With SevenNet-l3i5 (machine-learned potential), we obtain for a sheet of CrSe2 (+4% uniaxial strain in its plane, at right angles to a shortest lattice vector) an E(ε) − E(0) of 4.435 meV/atom and a uniaxial stress (tension positive) of 0.999 N/m. With LDA, we obtain for K2TaNbO6 (P4/mmm) (+3% uniaxial strain along [100]) an E(ε) − E(0) of 13.97 meV/atom and a tension-positive uniaxial stress of 11.57 GPa. Calculations on monoclinic TaW<sub>3</sub>GeSi<sub>7</sub> (No. 8) (+4.5% strain along [010], no Poisson relaxation) with PBE yield an E(ε) − E(0) of 27.53 meV/atom and a tension-positive uniaxial stress of 13.55 GPa. With GFN1-xTB (tight binding), we obtain for γ-CuCl (-1% axial strain in the [001] direction) an E(ε) − E(0) of 0.132 meV/atom and a tension-positive uniaxial stress of -0.205 GPa. With rigid-ion Morse (force field), we obtain for hexagonal MgZnO<sub>2</sub> (No. 187) (under biaxial strain of -0.75% in the (10-10) plane) an E(ε) − E(0) of 0.606 meV/atom and an average in-plane stress (σ<sub>xx</sub> + σ<sub>yy</sub>)/2 (tensile > 0) of -1.185 GPa. With PET-OMat-S (machine-learned potential), we obtain for monoclinic Nb<sub>2</sub>TiVO<sub>8</sub> (No. 12) (shear strain of +3% between the [010] and [001] directions) an E(ε) − E(0) of 2.295 meV/atom and a τ of 2.225 GPa. With MACE-MPA-0 (machine-learned potential), we obtain for ScSi2NbO8 (I-4m2) (+1.2% biaxial strain in the (001) plane) an E(ε) − E(0) of 2.946 meV/atom and an average in-plane stress (σ<sub>xx</sub> + σ<sub>yy</sub>)/2 (tensile > 0) of 3.533 GPa. With SCAN, we obtain for GaAs (under biaxial strain of +3% in the (001) plane) an E(ε) − E(0) of 15.15 meV/atom and an average in-plane stress (σ<sub>xx</sub> + σ<sub>yy</sub>)/2 (tensile > 0) of 3.401 GPa. Calculations on hexagonal Pt<sub>3</sub>Pd<sub>3</sub>GeSi<sub>2</sub> (No. 189) (under biaxial strain of +3.6% in the (0001) plane) with PET-OMat-S (machine-learned potential) yield an E(ε) − E(0) of 17.30 meV/atom and an average in-plane stress (σ<sub>xx</sub> + σ<sub>yy</sub>)/2 (tensile > 0) of 4.008 GPa. Calculations on orthorhombic LiNb<sub>2</sub>O<sub>5</sub> (No. 65) (+2.25% strain along [010], no Poisson relaxation) with MACE-MPA-0 (machine-learned potential) yield an E(ε) − E(0) of 4.199 meV/atom and a tension-positive uniaxial stress of 4.732 GPa. With GFN1-xTB (tight binding), we obtain for rhombohedral Bi<sub>2</sub>Te<sub>3</sub> (No. 166) (under biaxial strain of -1.5% in the (0001) plane) an E(ε) − E(0) of 1.845 meV/atom and an average in-plane stress (σ<sub>xx</sub> + σ<sub>yy</sub>)/2 (tensile > 0) of -0.652 GPa. Calculations on cubic Mg<sub>4</sub>Ag<sub>3</sub>Au (No. 229) (under biaxial strain of -0.75% in the (001) plane) with PBEsol (remark: doubtful: the k-mesh, or the interpolation on it, may be too coarse) yield an E(ε) − E(0) of 0.840 meV/atom and an average in-plane stress (σ<sub>xx</sub> + σ<sub>yy</sub>)/2 (tensile > 0) of -0.692 GPa. Calculations on B2 MgSc (Pm-3m) (-2% uniaxial strain along [110]) with PET-MAD-S 1.6 (machine-learned potential) yield an E(ε) − E(0) of 2.243 meV/atom and a tension-positive uniaxial stress of -1.504 GPa. Calculations on Sr2ZrTiO6 (I4/m) (+3% biaxial strain in the (110) plane) with PBE yield an E(ε) − E(0) of 23.28 meV/atom and an average in-plane stress (σ<sub>xx</sub> + σ<sub>yy</sub>)/2 (tensile > 0) of 9.037 GPa. Calculations on CuP2 (P21/c) (+1% biaxial strain in the (010) plane, other dimensions held) with PBE yield an E(ε) − E(0) of 1.496 meV/atom. With GFN1-xTB (tight binding), we obtain for SnSi7 (R3m) (-2% biaxial strain in the (0001) plane) an E(ε) − E(0) of 9.112 meV/atom and an average in-plane stress (σ<sub>xx</sub> + σ<sub>yy</sub>)/2 (tensile > 0) of -3.142 GPa. With PET-OMat-S (machine-learned potential), we obtain for monoclinic W<sub>3</sub>Ge<sub>2</sub>Si<sub>4</sub> (No. 8) (under biaxial strain of +0.75% in the (100) plane) an E(ε) − E(0) of 2.332 meV/atom and an average in-plane stress (σ<sub>xx</sub> + σ<sub>yy</sub>)/2 (tensile > 0) of 3.415 GPa. Calculations on HfZrO4 (P-4m2) (-1.5% biaxial strain in the (100) plane) with PBEsol yield an E(ε) − E(0) of 4.833 meV/atom and an average in-plane stress (σ<sub>xx</sub> + σ<sub>yy</sub>)/2 (tensile > 0) of -4.849 GPa. With r2SCAN, we obtain for B1 CsF (+3% (001) biaxial strain, out-of-plane dimension fixed) an E(ε) − E(0) of 7.362 meV/atom and an average in-plane stress (σ<sub>xx</sub> + σ<sub>yy</sub>)/2 (tensile > 0) of 1.564 GPa. Calculations on In2GaAlO6 (R3) (+1.6% biaxial strain in the (0001) plane) with MACE-MPA-0 (machine-learned potential) yield an E(ε) − E(0) of 6.520 meV/atom and an average in-plane stress (σ<sub>xx</sub> + σ<sub>yy</sub>)/2 (tensile > 0) of 5.737 GPa. With PBEsol, we obtain for a two-dimensional crystal of Mo<sub>2</sub>S<sub>3</sub>Se (under an in-plane biaxial strain of -0.5%) an E(ε) − E(0) of 0.899 meV/atom and an average in-plane stress (tensile positive) of -0.847 N/m. With PET-OMat-S+D3(BJ) (machine-learned potential), we obtain for GaN (+1% axial strain in the [11-20] direction) an E(ε) − E(0) of 1.079 meV/atom and a tension-positive uniaxial stress of 2.952 GPa. With PET-OMat-S (machine-learned potential), we obtain for a two-dimensional crystal of Hf<sub>2</sub>TiS<sub>6</sub> (under an in-plane biaxial strain of +0.75%) an E(ε) − E(0) of 1.207 meV/atom and an average in-plane stress (tensile positive) of 0.686 N/m. With MACE-MPA-0 (machine-learned potential), we obtain for Hf2TiWO8 (Pmmm) (+2.4% uniaxial strain along [100]) an E(ε) − E(0) of 5.794 meV/atom and a tension-positive uniaxial stress of 6.363 GPa.